formula & space group & system & method & result \\
\hline
C1 Mo1 N1 Ti3 & Imm2, No. 44 & -1.5% uniaxial strain along [010] & AM05 & N(E) within ~0.2 eV of EF 0.531 states/eV per atom \\
Re1 S4 W1 & P-6m2, No. 187 & - & r2SCAN+rVV10 & N(E) within ~0.2 eV of EF 0.369 states/eV per atom; spin polarization near the Fermi level 73.90 %; max. atomic spin moment ms 0.838 Bohr magnetons \\